First-principles data

| Crystal | Space group | Theory | Volume-specific absorption cross-section σ_abs/V of a small sphere in H₂O (400–700 nm) [μm²/μm³] | Volume-specific absorption cross-section σ_abs/V of a small sphere in H₂O (700–1350 nm) [μm²/μm³] |
|---|---|---|---|---|
| In5Sn2 | C2/m | r2SCAN meta-GGA | 4.8 | 1.6 |